Calculated properties

Within MACE-MPA-0 (machine-learned potential), a (1 0 0)-oriented surface of MgHg2 (I4/mmm) (7.8 Å thick film) is found to have a surface energy of 0.4 J/m².
A (11-20)-oriented surface of InGaAsSb (R3m) (8.8 Å thick film) was studied in r²SCAN, where its surface energy equals 0.4 J/m².
A (11-20)-oriented surface of ZnSiBi2 (R3m) (9.0 Å thick film) was studied in PBE+D4 (remark: doubtful: it includes the strain energy of another functional's geometry), where its surface energy equals 0.5 J/m².
A (0001)-oriented surface of hcp Na (9.3 Å thick film) was studied in PBEsol, where its surface energy equals 0.2 J/m². Experimentally, Na (bcc, Im-3m) has a mean surface energy of 0.273 J/m² (polycrystal, ultrasonic measurement).
A (1 1 0)-oriented surface of CrNbO4 (I41md) (9.4 Å thick film) was studied in PBE, where its surface energy equals 0.9 J/m².
A (10-10)-oriented surface of HfZr (R-3m) (4.6 Å thick film) was studied in PET-MAD-S 1.6 (machine-learned potential), where its surface energy equals 1.8 J/m².
A (0 0 1)-oriented surface of stishovite (SiO2) (4.0 Å thick film) was studied in MACE-MPA-0+D3(BJ) (machine-learned potential), where its surface energy equals 3.2 J/m². Measurements on SiO2 (phase not stated) find a mean surface energy of 0.3 J/m².
A (11-20)-oriented surface of MoN (P63/mmc) (4.3 Å thick film) was studied in vdW-DF-cx (remark: doubtful: it includes the strain energy of another functional's geometry), where its surface energy equals 3.0 J/m².
A (10-10)-oriented surface of WAl5 (P6322) (4.2 Å thick film) was studied in PET-OMat-S (machine-learned potential), where its surface energy equals 1.9 J/m².
Within LDA, the (010) surface of GeSiP2 (Cm) (3.5 Å film) (remark: doubtful: it includes the strain energy of another functional's geometry) is found to have a surface energy of 0.8 J/m².
A (1 0 0)-oriented surface of SrBr2 (Pnma) (17.3 Å thick film) was studied in PBE, where its surface energy equals 0.1 J/m².
A (0 0 1)-oriented surface of HfNbO4 (I41/a) (7.8 Å thick film) was studied in r²SCAN, where its surface energy equals 1.2 J/m².